Computed values

Q: What does vdW-DF-cx give for the (001) surface of HfTaSi in I4/mmm (7.2 Å film)?
A: The calculated E_g is 0.00 eV.

Task: estimate the N12-SX result for LaFeCN in No. 129.
Answer: calculated E_g 0.00 eV

Q: What does optPBE-vdW give for Zn4CuAg3 in No. 166?
A: The calculated E_g is 0.00 eV.

Task: estimate the r²SCAN result for CoNi2Si6 (100) in No. 12 (3.8 Å thick layer).
Answer: calculated E_g 0.00 eV

Task: estimate the MS-PBEl result for the (010) surface of Ca2Pd2Bi in C2/c (11.3 Å film).
Answer: calculated E_g 0.00 eV

Q: What does LDA give for MgSc2Mn in P4/mmm?
A: The calculated E_g is 0.00 eV.

Q: What does HSEsol+SOC give for a (100) film of HfTi2O (ca. 9 Å thick, in the ordered crystal's own setting, outermost Ti sites occupied by Ge)?
A: The calculated E_g is 0.00 eV.

Experimentally, bulk Co0.3333TiS2 (alloy) has a band gap of 0 eV (a metal, no gap).
Q: What does HSE06 give for Ti3CoS6 (11-20) in No. 148 (11.5 Å thick layer)?
A: The calculated E_g is 0.00 eV.

Q: What does GLLB-SC give for Ba3SrSe3Te in No. 47?
A: The calculated E_g is 3.61 eV.

Q: What does r²SCAN give for InGa2N2As in No. 156?
A: The calculated E_g is 0.00 eV.

Task: estimate the HSE06 result for Ti4IrCu in No. 123.
Answer: calculated E_g 0.00 eV

Task: estimate the HSEsol result for NbV4Mn5 (101) in No. 123 (5.6 Å thick layer).
Answer: calculated E_g 0.00 eV

Q: What does HSE06 give for Rb4TeSSe4 in No. 8?
A: The calculated E_g is 1.79 eV.

As measured, bulk CsSnS3 (triclinic, P-1) has a band gap of 2.44 eV.
Task: estimate the HISS result for the (110) surface of CsSnS3 in P-1 (14.4 Å film).
Answer: calculated E_g 3.48 eV

Task: estimate the HSE06 result for TaCrAlC (11-20) in No. 187 (6.0 Å thick layer).
Answer: calculated E_g 0.00 eV

Task: estimate the HISS result for the (100) surface of LaPdZn2Si in Imm2 (8.5 Å film).
Answer: calculated E_g 0.00 eV

Task: estimate the rVV10 result for a sheet of HBiSe2O6 in No. 36 (3-layer).
Answer: calculated E_g 1.96 eV

Q: What does HSE06 give for Mg4Pd2GaAl in No. 187?
A: The calculated E_g is 0.00 eV.

Task: estimate the r²SCAN+rVV10 result for MgV2Rh3 (101) in No. 123 (10.9 Å thick layer).
Answer: calculated E_g 0.00 eV

Task: estimate the r²SCAN result for Ti2TaSn in P4/mmm.
Answer: calculated E_g 0.00 eV

Task: estimate the HSE06 result for K2IrCl2Br4 (001) in No. 12 (5.8 Å thick layer) (remark: doubtful).
Answer: calculated E_g 1.14 eV

Task: estimate the r²SCAN result for BeZn3S4 in No. 42.
Answer: calculated E_g 3.38 eV

Task: estimate the HISS result for the (10-10) surface of K5LiSb2 in R-3m (5.1 Å film).
Answer: calculated E_g 0.55 eV

Task: estimate the HISS result for YFe2BSi (100) in No. 107 (7.4 Å thick layer).
Answer: calculated E_g 0.00 eV

Task: estimate the HISS result for In2AlN3 (10-10) in No. 164 (13.6 Å thick layer).
Answer: calculated E_g 0.00 eV

Q: What does BLYP give for TiHfZr7 in No. 187?
A: The calculated E_g is 0.00 eV.

Q: What does r²SCAN+rVV10 give for a sheet of Pb2CdO2I2 in No. 12 (2-layer)?
A: The calculated E_g is 2.67 eV.

Task: estimate the HSE06 result for Nb2Ru6B in No. 225.
Answer: calculated E_g 0.00 eV

Q: What does HISS give for Ba4Mg3Ag (110) in No. 123 (5.9 Å thick layer)?
A: The calculated E_g is 0.00 eV.

Measurements on LiYF4 (I41/a) find a band gap of 10.3 eV (scheelite, single crystal).
Task: estimate the r²SCAN result for scheelite LiYF4.
Answer: calculated E_g 8.97 eV

Task: estimate the B1WC result for Au2CdSiSe4 in No. 31.
Answer: calculated E_g 1.75 eV

Task: estimate the HSE06 result for BeZn3SeTe3 in No. 8.
Answer: calculated E_g 1.99 eV